Computed values

model SiOCH: methylated a-SiO$_{2}$, 2.8 Si-CH$_{3}$ nm⁻², 1.4 OH nm⁻², reaction [C2H3O2]* + RuCp2 → C5H5* + [C2H3O2]Ru(C5H5) (RuCp2 = bis(cyclopentadienyl)ruthenium) at a full inhibitor layer of acetic acid (bound by AcOH + OH* → C2H3O2* + H2O; 0.7 per nm²), 1.45 nm² periodic slab, gas held at 10 Pa by transition-state theory on HSE06-D3(BJ)//r2SCAN+rVV10 (remark: not checked against measurements; a higher saddle may lie on the way; from a constrained structure, not a true saddle; one patch of a glass that a learned potential made; the by-product is still bonded; the slab may have a lower form; with estimated vibrations) => log10 of the net rate per site in s⁻¹ at 150 °C, ignoring competing reactions -38.9, log10 of the net rate per site in s⁻¹ at 250 °C, ignoring competing reactions -31.6, log10 of the net rate per site in s⁻¹ at 350 °C, ignoring competing reactions -26.5
amorphous HfO2 with 6.7 OH per nm², reaction [C4H7O2]* + HfCp(NMe2)3 → NMe2* + [C4H7O2]Hf(C5H5)(NMe2)2* (HfCp(NMe2)3 = (cyclopentadienyl)tris(dimethylamido)hafnium) at a full inhibitor layer of butanoic acid (bound by nPrCOOH + OH* → C4H7O2* + H2O; 5.0 per nm²), less one molecule per cell,, 1.19 nm² cell, gas at 10 Pa by transition-state theory on rev-vdW-DF2//r2SCAN+rVV10 (remark: not checked against measurements; from a constrained structure, not a true saddle; one patch of a glass that a learned potential made; the final products' energy is unknown; with estimated vibrations) => log10 of the net rate per site in s⁻¹ at 150 °C, ignoring competing reactions -48.0, log10 of the net rate per site in s⁻¹ at 250 °C, ignoring competing reactions -39.7, log10 of the net rate per site in s⁻¹ at 350 °C, ignoring competing reactions -34.1
bare W(110), reaction Mo(NtBu)2(NMe2)2 → Mo(NtBu)2(NMe2)* + NMe2* (Mo(NtBu)2(NMe2)2 = bis(tert-butylimido)bis(dimethylamido)molybdenum) at a full inhibitor layer of (dimethylamino)trimethylsilane (bound by SiMe3(NMe2) → SiC5H14N* + ½ H2; 2.0 per nm²), 1.48 nm² cell, gas at 10 Pa by transition-state theory on r2SCAN+rVV10 (remark: not checked against measurements; a product has no bond to the surface, and might desorb; an unconfirmed saddle; the inhibitors move aside, over an unknown barrier; with estimated vibrations) => log10 of the net rate per site in s⁻¹ at 150 °C, ignoring competing reactions -28.9, log10 of the net rate per site in s⁻¹ at 250 °C, ignoring competing reactions -24.6, log10 of the net rate per site in s⁻¹ at 350 °C, ignoring competing reactions -21.7
bare Ru(0001), reaction [C2H5S]* + Hf(NMe2)4 → NMe2* + [C2H5S]Hf(NMe2)3 (Hf(NMe2)4 = tetrakis(dimethylamido)hafnium) at a full inhibitor layer of diethyl sulfide (bound by Et2S → C2H5S* + C2H5*; 2.5 per nm²), less one molecule per cell,, 1.57 nm² cell, gas at 10 Pa by transition-state theory on rev-vdW-DF2//r2SCAN+rVV10 (remark: not checked against measurements; no saddle was found; the products lie above the transition state; with estimated vibrations) => log10 of the net rate per site in s⁻¹ at 150 °C, ignoring competing reactions -12.1, log10 of the net rate per site in s⁻¹ at 250 °C, ignoring competing reactions -9.2, log10 of the net rate per site in s⁻¹ at 350 °C, ignoring competing reactions -7.2
a-Si$_{3}$N$_{4}$ with 4.3 NH$_{2}$/nm² and 4.3 NH/nm², reaction [C2H3O2]* + HfCpCl3 → Cl* + [C2H3O2]Hf(C5H5)Cl2 (HfCpCl3 = trichloro(cyclopentadienyl)hafnium) at a full inhibitor layer of acetic acid (bound by AcOH + NH2* → C2H3O2* + NH3; 4.3 per nm²), 1.16 nm² periodic slab, gas held at 10 Pa by transition-state theory on optB88-vdW//r2SCAN+rVV10 (remark: not checked against measurements; from a constrained structure, not a true saddle; its edge-sharing tetrahedra may be unusually reactive; one patch of a glass that a learned potential made; the slab has a lower form; the true top may be higher; with estimated vibrations) => log10 of the net rate per site in s⁻¹ at 150 °C, ignoring competing reactions -6.8, log10 of the net rate per site in s⁻¹ at 250 °C, ignoring competing reactions -6.2, log10 of the net rate per site in s⁻¹ at 350 °C, ignoring competing reactions -5.8
pristine Cu(111), reaction HfCp(NMe2)3 → Hf(C5H5)(NMe2)2* + NMe2* (HfCp(NMe2)3 = (cyclopentadienyl)tris(dimethylamido)hafnium) at a full inhibitor layer of butyl(dimethylamino)dimethylsilane (bound by SiMe2(nBu)(NMe2) → SiC8H20N* + ½ H2; 1.3 per nm²), 1.48 nm² periodic slab, gas held at 10 Pa by transition-state theory on rev-vdW-DF2//r2SCAN+rVV10 (remark: not checked against measurements; the inhibitors move aside, over an unknown barrier; the product can fall back, so it assumes a further step that takes 1 s; with estimated vibrations) => log10 of the net rate per site in s⁻¹ at 150 °C, ignoring competing reactions -27.8, log10 of the net rate per site in s⁻¹ at 250 °C, ignoring competing reactions -25.7, log10 of the net rate per site in s⁻¹ at 350 °C, ignoring competing reactions -24.4
amorphous Al$_{2}$O$_{3}$ surface bearing 7.2 OH groups per nm², reaction C6H6O3P* + H* → C6H6 + HO3P* at a full inhibitor layer of phenylphosphonic acid (bound by PhPO3H2 + OH* → PC6H6O3* + H2O; 3.6 per nm²), lateral cell area: 1.11 nm² by transition-state theory on rev-vdW-DF2//r2SCAN+rVV10 (remark: r2SCAN+rVV10 missed its lab check on layers' densities and losses; a higher saddle may lie on the way; one patch of a glass that a learned potential made; the loss may only thin the layer; the slab has a lower form) => log10 of the net rate per site in s⁻¹ at 150 °C, ignoring competing reactions -16.3, log10 of the net rate per site in s⁻¹ at 250 °C, ignoring competing reactions -10.7, log10 of the net rate per site in s⁻¹ at 350 °C, ignoring competing reactions -6.9, log10 of the net rate per site in s⁻¹ at 450 °C, ignoring competing reactions -4.1
pristine TiN(100), reaction Mo(MeCp)(CO)2(NO) → O* + C8H7MoNO2* (Mo(MeCp)(CO)2(NO) = dicarbonyl(methylcyclopentadienyl)(nitrosyl)molybdenum) at a full inhibitor layer of butanethiol (bound by BuSH → C4H9S* + ½ H2; 5.6 per nm²), less one molecule per cell,, 1.78 nm² periodic slab, gas held at 10 Pa by transition-state theory on optB88-vdW//r2SCAN+rVV10 (remark: not checked against measurements; an unconfirmed saddle; the product can fall back, so it assumes a further step that takes 1 s; the reference layer relaxed to a lower form; with estimated vibrations) => log10 of the net rate per site in s⁻¹ at 150 °C, ignoring competing reactions -18.4, log10 of the net rate per site in s⁻¹ at 250 °C, ignoring competing reactions -16.2, log10 of the net rate per site in s⁻¹ at 350 °C, ignoring competing reactions -16.1
(2×1)-O/Mo(110) with 1/2 ML of O at 3-fold sites, reaction Hf(NMe2)4 → HfC6H18N3* + C2H6N* (Hf(NMe2)4 = tetrakis(dimethylamido)hafnium), 1.12 nm² periodic slab, gas held at 10 Pa by transition-state theory on optB88-vdW//r2SCAN+rVV10 (remark: r2SCAN+rVV10 missed its lab check on sticking probabilities; no saddle was found; the adsorbed molecule has a nearly broken bond; the product can fall back, so it assumes a further step that takes 1 s) => log10 of the net rate per site in s⁻¹ at 150 °C, ignoring competing reactions 4.1, log10 of the net rate per site in s⁻¹ at 250 °C, ignoring competing reactions 4.1, log10 of the net rate per site in s⁻¹ at 350 °C, ignoring competing reactions 3.6, log10 of the net rate per site in s⁻¹ at 450 °C, ignoring competing reactions 0.5